Simulation summary

## breaking of the Si-N bond by HF2⁻(aq) in SiN_x modeled as the cluster Si(NH2)2(OH)-NHSiH3, 3 further explicit waters, etchant at 1 mol/L, associative path
r2SCAN-D4/SMD//B3LYP-D4 results
remark: this method missed its lab check; probably overstates the barrier, as another protonated group would leave first; ωB97M-V's Si-N barriers are far below those from measured etch rates
ΔG‡ at 25 °C (maximum rise in G from the reactants or any prior minimum): 72.7 kJ mol⁻¹
log₁₀(k_TST/s⁻¹) per bond (25 °C, [etchant] = 1 M): 0.1

## pristine Si(100) in the p(2×2) buckled-dimer reconstruction after an uptake of 1.7 F atoms nm⁻², recoil ejection of F from the surface, kick along the outward normal to the F atom, which has 1 F-Si bond to the surface and is outermost, 1.18 nm² cell at 0 K
HSE06 on r2SCAN geometries results
remark: the same calculation in r2SCAN missed its lab check on differences between elements' cohesive energies
frozen-geometry removal energy E_rem of neutral F: 5.64 eV